- (100)-oriented Sc5In2Al surface [I4/mmm], 6.7 Å thick film: HSE06 density of states within about 0.2 eV of the Fermi level 0.862 states/eV per atom
- LaAlSi2 [P-3m1]: r2SCAN density of states within about 0.2 eV of the Fermi level 0.290 states/eV per atom
- AuSnBi [P3m1]: r2SCAN density of states within about 0.2 eV of the Fermi level 0.445 states/eV per atom, mean Fermi velocity 11.27 10⁵ m/s
- HfAg3 [P4/nmm]: HSE06 density of states within about 0.2 eV of the Fermi level 0.284 states/eV per atom
- (10-10)-oriented Mo2CoNi2Si4 surface [P-3m1], 9.8 Å thick film: LDA density of states within about 0.2 eV of the Fermi level 0.724 states/eV per atom
- Ti5Co3Al2 [P4/mmm]: PBEsol+SOC density of states within about 0.2 eV of the Fermi level 1.040 states/eV per atom, largest spin moment on one atom 0.477 μB, largest orbital moment on one atom, in size 0.019 μB
- Hf2TaS4Se2 [C2/m]: HSE06+D3(BJ) density of states within about 0.2 eV of the Fermi level 0.263 states/eV per atom
- hcp Al [P63/mmc], (10-11) surface, 15.3 Å film: rev-vdW-DF2 density of states within about 0.2 eV of the Fermi level 0.402 states/eV per atom
- Pt2Sn [I4/mmm]: r2SCAN density of states within about 0.2 eV of the Fermi level 0.334 states/eV per atom, mean Fermi velocity 10.92 10⁵ m/s
- Ta8Ir [I4/mmm], (110) surface, 20.5 Å film: PBEsol density of states within about 0.2 eV of the Fermi level 0.933 states/eV per atom
- (110)-oriented MgLaAgIn surface [F-43m], 12.9 Å thick film: PBEsol density of states within about 0.2 eV of the Fermi level 0.582 states/eV per atom
- (110)-oriented Pd2AuSn4 surface [C2/m], 3.7 Å thick film: SG4 density of states within about 0.2 eV of the Fermi level 0.650 states/eV per atom
- (100)-oriented Pd5Ni7 surface [C2/m], 11.7 Å thick film: r2SCAN density of states within about 0.2 eV of the Fermi level 0.858 states/eV per atom, spin polarisation near the Fermi level -69.21 %, largest spin moment on one atom 1.125 μB
- BaMg2Ag2Ga2 [R-3m]: optB88-vdW density of states within about 0.2 eV of the Fermi level 0.502 states/eV per atom
- Sc5MnCu4 [P4/mmm], (101) surface, 12.5 Å film: HSE06 density of states within about 0.2 eV of the Fermi level 0.526 states/eV per atom, spin polarisation near the Fermi level -6.72 %, largest spin moment on one atom 3.838 μB
- (0001)-oriented NbMo6 surface [R-3m], 6.4 Å thick film: PBEsol density of states within about 0.2 eV of the Fermi level 0.986 states/eV per atom
- (110)-oriented La3Ru2Cu4 surface [C2/m], 7.8 Å thick film: optB88-vdW density of states within about 0.2 eV of the Fermi level 0.560 states/eV per atom
- Nb8Ge [Fmmm]: r2SCAN density of states within about 0.2 eV of the Fermi level 0.891 states/eV per atom
- (10-10)-oriented Ni5Si surface [P-62m], 3.7 Å thick film: r2SCAN density of states within about 0.2 eV of the Fermi level 0.767 states/eV per atom, spin polarisation near the Fermi level -50.12 %, largest spin moment on one atom 0.598 μB
- CuZnBi [Cmcm]: LDA density of states within about 0.2 eV of the Fermi level 0.284 states/eV per atom
- RhPt3In [Cmcm], (001) surface, 5.9 Å film: rev-vdW-DF2 (remark: doubtful) density of states within about 0.2 eV of the Fermi level 1.211 states/eV per atom
- TaV5W6, (001) film, about 13 Å thick ({110} on the underlying cubic axes), with Nb for the outermost V: r2SCAN density of states within about 0.2 eV of the Fermi level 0.729 states/eV per atom
- (110)-oriented NbPt2 surface [I4/mmm], 7.2 Å thick film: HISS density of states within about 0.2 eV of the Fermi level 0.456 states/eV per atom
- MgMnP [P4/nmm], (100) surface, 9.3 Å film: HSEsol density of states within about 0.2 eV of the Fermi level 0.210 states/eV per atom, spin polarisation near the Fermi level -39.26 %, largest spin moment on one atom 3.949 μB
- (100)-oriented Fe2PtNi surface [I4/mmm], 3.6 Å thick film: PBEsol+SOC density of states within about 0.2 eV of the Fermi level 1.109 states/eV per atom, largest spin moment on one atom 3.032 μB, largest orbital moment on one atom, in size 0.103 μB
- In2Sb2S3Te3 [Pm], free-standing 2D crystal, thickness of 2 layers: HSE06+D3(BJ) density of states within about 0.2 eV of the Fermi level 0.107 states/eV per atom
- (100)-oriented Mg2Pd3As2 surface [C2/m], 9.5 Å thick film: HSE06 (remark: doubtful) density of states within about 0.2 eV of the Fermi level 0.408 states/eV per atom
- Fe8Sn [I4/mmm]: HSE06 density of states within about 0.2 eV of the Fermi level 0.523 states/eV per atom, spin polarisation near the Fermi level -59.67 %, largest spin moment on one atom 2.925 μB
- Ti2NbCN2 [I4mm], (110) surface, 8.6 Å film: HSE06 density of states within about 0.2 eV of the Fermi level 0.282 states/eV per atom
- (110)-oriented CoPtSi surface [F-43m], 5.8 Å thick film: r2SCAN density of states within about 0.2 eV of the Fermi level 0.442 states/eV per atom, spin polarisation near the Fermi level -25.47 %, largest spin moment on one atom 1.385 μB
- Hf2WGa2 [P4/mbm], (100) surface, 3.4 Å film: PBEsol density of states within about 0.2 eV of the Fermi level 1.130 states/eV per atom
- (10-10)-oriented Sc3Pt2Ag3 surface [P-62m], 18.8 Å thick film: r2SCAN density of states within about 0.2 eV of the Fermi level 0.652 states/eV per atom